Computed values

* V_O + NH complex near the a-SiO2/a-InGaZnO4 interface, depth in a-InGaZnO4 = 3.3 Å, relative to interface 1: HISS (remark: one site in one model; shallow levels aren't counted; the passivant doesn't stay bonded at the defect; includes a wider rearrangement of the stack) stable defect charge at EF − EV = 0, with EV that of a-InGaZnO4 4 e, thermodynamically stable charge state for EF at the a-InGaZnO4 CBM 0.00 e
* missing O atom with H added, near the boundary of amorphous Al2O3 on amorphous InGaZnO4, depth in a-InGaZnO4 = 2.4 Å, relative to interface 1: TASK (remark: one site in one model; shallow levels aren't counted; the passivant doesn't stay bonded at the defect; a nearby site is lower; a lower state of another sort isn't counted; includes a wider rearrangement of the stack) stable defect charge at EF − EV = 0, with EV that of a-InGaZnO4 3 e, thermodynamically stable charge state for EF at the a-InGaZnO4 CBM 1 e